First-principles data

When Bi (P4/nmm, #129) is calculated with LDA, the electronic density of states near the Fermi level (within about 0.2 eV) is 0.602 states/eV per atom and the mean carrier speed at the Fermi energy is 12.98 10⁵ m/s.
We ran rev-vdW-DF2 on Cd$_{3}$ZnSSe$_{3}$ (R3m, #160) and found that its C$_{33}$ is 82.19 GPa, its C$_{44}$ is 14.00 GPa, its isotropic Poisson ratio (VRH) is 0.359, its aggregate compressional wave velocity V$_{P}$ is 3.771 km s⁻¹, its S-wave velocity of the polycrystalline material is 1.768 km s⁻¹ and its Debye temperature from elastic wave velocities is 197.4 K.
We ran PBE on Mn2NiSi (I-4m2) (remark: doubtful) and found that its net magnetic moment μ is 0.17 μB per atom.
We ran PBE on ZrVSi2 (Pmmm) and found that its electronic density of states near the Fermi level (within about 0.2 eV) is 0.753 states/eV per atom.